[ωB97X-D3(BJ)] pre-reaction complex of the gas-phase protolysis RhF6 + (CH3)2NNH2 → Rh(CH3N(CH3)NH)F5 + HF, S = 3/2: Rh–F separation for the bond that undergoes scission in the reaction = 1.91 Å, Mayer bond order of the reaction's scissile Rh–F bond = 0.62, H–N separation for the bond that undergoes scission in the reaction = 1.03 Å, Mayer bond order of the reaction's scissile H–N bond = 0.92, Rh-N bond distance (bond that forms during the reaction) = 3.47 Å, bond order (Mayer) of the Rh–N bond formed on going from reactants to products = 0.00